Computed values

* Ni2Pt (Cmcm, no. 63): r2SCAN meta-GGA theoretical density 14.07 g/cc, energy above the lowest-energy combination of other phases 7 meV per atom, E_coh 5.09 eV atom⁻¹, DOS at EF 1.10 per eV per atom
* Bi2Hg3OF10 (P1, no. 1): r2SCAN+rVV10 volume per atom 14.1 Å³/atom
* Mg2NiF6 (P42/mnm, no. 136): r2SCAN meta-GGA computed band gap 3.62 eV
* Be3GaAlSi6O18 (P-31c, no. 163): r2SCAN meta-GGA formation energy from the elements -2.96 eV atom⁻¹
* Y2GaSn (P21/m): DFT (PBEsol) formation energy from the elements -0.79 eV atom⁻¹
* CdSe2 (Pnnm): r2SCANh computed band gap 0.94 eV
* Ba13CaAcBi7In6O42 (R3, no. 146): r2SCANh theoretical density 7.57 g/cc, energy above the lowest-energy combination of other phases 26 meV per atom
* LaPtGe(1 1 2) surface (I41md, no. 109): DFT (PBEsol) surface energy 1.05 J/m2
* CsSc15Zr6B24Sb6N6 (P-62m, no. 189): r2SCAN meta-GGA formation energy from the elements -1.15 eV atom⁻¹
* spinel LiTi2O4 (Fd-3m), (100) surface: r2SCAN meta-GGA Ead (intact H2, r2SCAN) -0.13 eV
* Y2BiSb (P4/mmm, no. 123): r2SCAN meta-GGA bulk modulus K 61 GPa
* KBaSnNbO6 (F-43m, no. 216): r2SCAN meta-GGA theoretical density 5.98 g/cc, energy above the lowest-energy combination of other phases -9 meV per atom, E_coh 5.59 eV atom⁻¹
* BeGa2O4 (Fd-3m, no. 227): HSE06 hybrid DFT computed band gap 5.92 eV
* Bi3Sb2Br2F13 (Cc, no. 9): r2SCAN+rVV10 shear modulus G 20 GPa, Young's modulus 49 GPa
* natisite-type Li2TiSiO5: r2SCAN meta-GGA magnetic moment 0.00 μ_B/atom
* Mg23ZnSb4As4N8 (P4/mmm, no. 123): a search for surface states (r2SCAN) (remark: may differ on a face or cut of like energy; a learned potential puts a cut that couldn't be used 0.21 J/m² lower) computed surface Eg with a semi-local functional 0.71 eV
* HfZrN2IBr(0 0 1) surface (Pm, no. 6): r2SCAN meta-GGA surface energy 0.02 J/m2
* Pt2BrCl3(0 1 0) surface (Cmc21, no. 36): r2SCAN meta-GGA surface energy 0.02 J/m2
* Ti3CuAu2 (P21/m, no. 11): r2SCAN meta-GGA theoretical density 10.41 g/cc, energy above the lowest-energy combination of other phases 19 meV per atom, E_coh 4.49 eV atom⁻¹, DOS at EF 0.68 per eV per atom
* ScTa3C3 (Cmcm, no. 63): DFT (PBEsol) theoretical density 11.75 g/cc, energy above the lowest-energy combination of other phases 37 meV per atom, DOS at EF 0.36 per eV per atom
* Mg(BF4)F (C2/c, no. 15): r2SCAN+rVV10 magnetic moment 0.00 μ_B/atom
* Sn2GeO6 (P321, no. 150): r2SCAN meta-GGA bulk modulus K 217 GPa
* Mg2TaN3 (C2/c): r2SCAN meta-GGA formation energy from the elements -1.32 eV atom⁻¹
* CeZr5N8 (Pmn21, no. 31), V_{N}^{0} center: r2SCAN meta-GGA net magnetic moment of the vacancy supercell relative to the pristine supercell 1.08 Bohr magnetons